Calculated properties

Crystal & Symmetry & Case & Theory & Remark & Result \\
\hline
hexagonal MoN & #194 & substitutional Zn impurity at the Mo site (Zn_Mo) (site 1 of 2), 25% Zn doping & r2SCAN meta-GGA & - & density of states within about 0.4 eV of the Fermi level 0.252 states/eV per atom \\
monoclinic AuSn₄Sb(001) slab & #15 & 5.9 Å thick film & GGA-PBEsol & - & surface energy 0.31 J/m2 \\
rhombohedral BaPd₂Au(101̄0) slab & #166 & 4.0 Å thick film & r2SCAN+SOC & - & surface energy 1.03 J/m2 \\
orthorhombic BaAuSn & #44 & - & GGA-PBEsol & - & density of states within about 0.4 eV of the Fermi level 0.401 states/eV per atom \\
monoclinic Sn₂GeSi₁₁ & #8 & substitutional Pb impurity at the Sn site (Pb_Sn) (site 1 of 2), site fraction 1/6 & HSE06 hybrid DFT & - & calculated widest gap near the Fermi level 0.418 eV; calculated gap between filled and empty levels 0.418 eV \\
trigonal In₃AlAs₂Sb₂ & #156 & substitutional Te impurity at the Sb site (Te_Sb) (site 2 of 2), site fraction 1/8 & r2SCAN meta-GGA & - & lattice constant a 4.405 Å; lattice constant c 14.54 Å; mean distance from the doped site to its 4 nearest neighbours 2.902 Å; change in volume per atom 0.820 % \\
tetragonal K₄InCl₅ & #87 & - & vdW-DF2 & - & electron effective mass 0.66 m_e \\
trigonal KCrOsO₆(112̄0) slab & #149 & 10.2 Å thick film & GGA-PBEsol & not the ground state & largest spin moment on one atom 1.586 μB \\